Simulation summary

With GW (G0W0 from r²SCAN), we obtain for AsNi2GaO6 (#146) a calculated band gap of 2.61 eV.

With HSE06, we obtain for Li4CuBr5 (#160) (+2% [11-20] uniaxial strain, lateral dimensions fixed) a mean NN distance of 2.529 angstrom, a minimum first-shell distance around Cu of 2.496 angstrom and a longest center-to-vertex distance in the Cu coordination polyhedron of 2.521 angstrom.

Calculations on Ge4Si5C3 (#8) (under 4 GPa pressure) with OFR2 (remark: doubtful: this method may have relaxed the cell to another structure than the given one) yield a mean atomic volume of 16.9 Å³ per atom.

Calculations on C14H18Ag2Cl4N2 (#12) with rVV10 (remark: doubtful) yield a hole effective mass (harmonic mean over directions) of 2.644 mₑ.

With r²SCAN+D3(BJ), we obtain for SnH2F2 (#15) (under 1 GPa pressure) a unit-cell parameter c of 6.848 angstrom.

Calculations on Sc3CoAl (#194) with mBEEF yield a calculated band gap of 0.00 eV.

Experiment gives unstrained Ag2Se (P212121) a Debye temperature of 141 K (298 K). Calculations on Ag2Se (#63) (constrained to the Ag2S lattice) with HSE06 (remark: doubtful: it relaxed to a cell whose proportions differ from the given one's by over 8%) yield a θD^el of 113.1 K.

With r²SCAN, we obtain for Sb2RuFeO6 (#8) (-4.5% [100] uniaxial strain, lateral dimensions fixed) a mean NN distance of 1.972 angstrom, a minimum first-shell distance around Ru of 1.990 angstrom and a longest center-to-vertex distance in the Ru coordination polyhedron of 2.083 angstrom.

Calculations on WRh3 (#139) with HSE06 yield an enthalpy of formation of -0.32 eV per atom.

Calculations on CaLaCu2Si4 (#38) with GGA-PBEsol yield a mean atomic volume of 17.7 Å³ per atom.

With SevenNet-l3i5 (machine-learned potential), we obtain for Mn3Co (P63/mmc) (at 2 GPa) an elastic constant C44 of 84.84 GPa, a Poisson's ratio (Voigt–Reuss–Hill average) of 0.368, a polycrystalline longitudinal elastic wave velocity vl of 7.446 km/s, an aggregate shear-wave velocity VS of 3.405 km/s and a θD^el of 521.4 K.

Calculations on LiS (#194) (+4.5% equibiaxial strain in (0001)) with HSE06 yield an average electron effective mass of 0.76 mₑ.